compound  symmetry  case  theory  average volume per atom [Å³/atom]
ordered In0.25Ga0.25Al0.5N  Cm, No. 8  -  DFT-PBE  12.2
ordered In0.2Ga0.8As0.5Sb0.5  Cm, No. 8  (001) in-plane biaxial strain of +2%  DFT-PBEsol  27.3